{"formula": "gas-phase ion-pair formation e⁻ + SnMe(NMe2) → SnMe⁻ + NMe2⁺ (rearranged) + e⁻", "xc": "r²SCAN-D4//ωB97X-D3(BJ)", "remark": "not checked against measurements", "thermochemical threshold E_th(0 K) [eV]": 7.52}
{"formula": "adsorbate-free Cu (111) facet", "case": "C atom (bonded to H and 2 C) of intact adsorbed 2,2,6,6-tetramethyl-3,5-heptanedione (enol), adsorbate coverage of 0.67 per nm²", "xc": "RPBE ΔSCF on r²SCAN+rVV10 geometries", "remark": "not checked against measurements", "core-level C 1s binding-energy shift (relative to C bonded to H and 2 C in gaseous Hthd, after adding the adsorbate-free surface's work function) [eV]": -0.76}
{"formula": "bare (110)-oriented RuAl surface", "case": "ordered monolayer of the carboxylic acid C7HF5O2 (R-COOH → RCOO* + ½ H2, R = pentafluorophenyl), molecules packed at 3.19 per nm², 2 to a cell", "xc": "r²SCAN+rVV10 on rev-vdW-DF2 geometries", "remark": "not checked against measurements; r2SCAN+rVV10's magnetism here may be an artefact", "SAM formation energy per molecule vs the unfunctionalized surface and gas-phase precursor (negative if exothermic) [eV]": -1.87, "surface work function prior to functionalisation [eV]": 4.82}
{"formula": "Ga₂O₃ with an amorphous structure", "case": "Ga atom (bonded to 4 O; to 5 O without the defect; 2.67 Å from the defect) at interstitial H (charge +1; as a hydroxyl; nearest metals Ga at 2.3 Å, Ga at 2.4 Å, Ga at 2.7 Å, Ga at 2.7 Å and Ga at 3.0 Å)", "xc": "HSE06 on r²SCAN geometries", "remark": "such values missed their lab check; a learned potential made the glass", "⁷¹Ga quadrupolar coupling constant C_Q [MHz]": 23.5}
{"formula": "antipolar Pbca ZrO₂ co-doped with 6.25% La on the cation sublattice and 3.12% F on the anion sublattice", "case": "fully relaxed Zr₃₀La₂O₆₂F₂ supercell, one special quasi-random structure", "xc": "r²SCAN", "remark": "not checked against measurements", "E − E_Pca2_1 [meV per formula unit]": -2.5}
{"formula": "Ga1 N1", "case": "Mn incorporated on the Ga sublattice neighboring B incorporated on the Ga sublattice, charge 0, spin 2, about C1 symmetry, nucleus: Ga with 4 N at 1.95 to 1.96 Å, 3.18 Å from the atom with the most spin", "xc": "HSE06", "remark": "the isotropic part lacks core polarization", "A_iso(⁶⁹Ga) [MHz]": 12.9, "anisotropic part (A∥ − a_iso)/2 of the ⁶⁹Ga hyperfine interaction [MHz]": 0.72}
{"formula": "Sn(NMe2)4 adsorbed on bare bixbyite In2O3(111)", "case": "coverage 0.56 per nm², intact", "xc": "r²SCAN+rVV10", "remark": "a bond of the surface opens", "shortest bond from adsorbate N to surface In [Å]": 2.32, "shortest bond from adsorbate Sn to surface O [Å]": 2.19, "largest change in tin-nitrogen bond length on adsorption [Å]": 0.146, "largest change in carbon-nitrogen bond length on adsorption [Å]": 0.033, "largest change in carbon-hydrogen bond length on adsorption [Å]": -0.013}
{"formula": "O1 Zn1", "case": "Na incorporated on the Zn sublattice neighboring Cu incorporated on the Zn sublattice, charge -1, spin 1/2, about Cs symmetry, nucleus: Zn with 4 O at 1.95 to 1.98 Å, 3.25 Å from the atom with the most spin, mean of 2 alike", "xc": "PBEsol on HSE06 geometries", "quadrupole coupling constant of ⁶⁷Zn [MHz]": 2.45, "local spin population from Voronoi analysis [electrons]": 0.000}
{"formula": "α-cristobalite SiO2(101) with 4.9 single silanols per nm²", "case": "band of the Si-O stretch of OH bonded to Si (mixed with the bend of OH bonded to Si; motion of the slab's own bonds; one mode per cell) at the reacting site before the step O-MoCl3(OH)* + H2O → O-MoCl2(OH)2* + HCl (earlier: MoCl5 binds at O-H and loses Cl as HCl, then H2O replaces the grafted group's Cl with OH, releasing HCl), 1.6 nm² cell", "xc": "rev-vdW-DF2", "mean length of the bonds involved in the stretch [Å]": 1.636}
{"formula": "cassiterite (SnO₂)", "case": "Mn incorporated on the Sn sublattice, charge +1, spin 2, about C2v symmetry, nucleus: O with 1 Mn at 2.05 Å and 2 Sn at 2.25 Å, 2.05 Å from the atom with the most spin", "xc": "HSE06", "p-projected spin magnetization within the atom's PAW sphere [electrons]": 0.681}
{"formula": "Al/F co-substituted tetragonal Hf₀.₅Zr₀.₅O₂ of space group P42/nmc, with Al on 6.25% of cation sites and F on 3.12% of anion sites", "case": "fully relaxed Hf₁₅Zr₁₅Al₂O₆₂F₂ supercell, one special quasi-random structure", "xc": "r²SCAN+rVV10", "remark": "not checked against measurements", "direction-averaged optical permittivity": 4.76}
{"formula": "CH₃CO* dissociation into CH₃* and CO* on Rh(100)", "xc": "optB88-vdW//rev-vdW-DF2", "remark": "the same calculation in rev-vdW-DF2 missed its lab check", "activation barrier relative to the adsorbed reactant [eV]": 1.09}
{"formula": "amorphous indium-gallium oxide (1:2 In:Ga)", "case": "O atom (neighbours Ga at 1.77 Å (which has 4 O), In at 2.01 Å (5 O)), quenched sample no. 4, free of defects, convolved with a 1 eV broadening function, energies calibrated on the observed peak of ZnO", "xc": "r²SCAN with half a core hole", "remark": "such values missed their lab check; a learned potential made the glass", "onset energy of the oxygen K-edge NEXAFS spectrum at the 0.25 Mb level [eV]": 530.58, "spectral centroid E_c of the oxygen K-edge absorption in the range 528 to 548 eV [eV]": 538.35, "O K-edge XAS peak position (1st of 2 peaks) [eV]": 534.9, "photon energy of O K-edge absorption peak 2 of 2 [eV]": 537.7}
{"formula": "3C-SiC", "sg": "F-43m", "case": "Co on Si's site, 3C polytype, charge -1, spin 2, about D2d symmetry, nucleus: C with 4 Si at 1.88 to 1.90 Å, 4.76 Å from the atom with the most spin, mean of 4 alike", "xc": "HSE06", "smallest-magnitude principal component of the carbon-13 HFC tensor [MHz]": 2.29, "intermediate-magnitude principal value of the ¹³C hyperfine tensor [MHz]": 2.31, "A(¹³C) principal value (largest in magnitude) [MHz]": 4.10, "core-polarization contribution to the ¹³C isotropic hyperfine coupling constant [MHz]": -0.46}
{"formula": "the reactant complex of the gas-phase protolysis NbF5 + CH3CH2OH → Nb(CH3CH2O)F4 + HF", "case": "singlet", "xc": "ωB97M-V//ωB97X-D3(BJ)", "remark": "not checked against measurements", "relative enthalpy at 298 K (vs. separated reactants) [kJ/mol]": -99.0}
{"formula": "hydroxylated monoclinic HfO2(001), with 7.6 bridging OH per nm², then modified (OH replaced by F: 0.9 per nm²)", "case": "recoil ejection of HfF from the surface, kick along the outward normal to the group HfF as a whole with ligands that it shared with its neighbours, which has 5 Hf-O and 1 F-Hf bonds to the surface and whose Hf lies 1.75 Å below the highest atom, 1.06 nm² cell at 0 K, one trajectory after a recoil of 17.99 eV", "xc": "r²SCAN molecular dynamics", "remark": "may be off, as the trajectory didn't conserve energy well", "angle of departure from the surface normal as the recoiling HfFO(OH) comes clear [°]": 12, "surface-parallel component of the HfFO(OH) translational energy at escape [eV]": 0.05, "kinetic part of the HfFO(OH) rovibrational energy at escape [eV]": 0.87, "kinetic energy in the slab upon escape of the HfFO(OH) species [eV]": 2.82, "maximum atomic displacement in the slab as the HfFO(OH) clears the surface [Å]": 2.81}